crystal	system	theory	remark	transition-state energy, ETS, with the bare neutral dangling bond and H2O in the gas phase as the energy zero [eV]
Si dangling bond with two Si and one O back bonds near the Si(001)/HfSiO4 interface	0.6 Å into the Si from interface 2, the lower (001) face of Si against HfSiO4, total charge 0, reaction: Si• + H2O → Si-OH + H	r2SCAN+rVV10	one path at one site in one model; the bonds that change differ from those named; the released atom ends up bonded, not free; not checked against measurements	-0.03
N_2O≡Si dangling bond near the Si(001)/Si4O5N2 interface	1.9 Å into the amorphous Si4O5N2 from interface 1, total charge 0, reaction: Si• + H2O → Si-OH + H	r²SCAN	one path at one site in one model; an end point may not be fully relaxed; more than one step, with one saddle converged; not checked against measurements	0.12